Benchmark for ScPdAuAl (F-43m)

Band gap. Calculations give 0.00 eV with DFT (r2SCAN). In the lab it is 0 eV (LiMgPdSn type, a metal, no gap).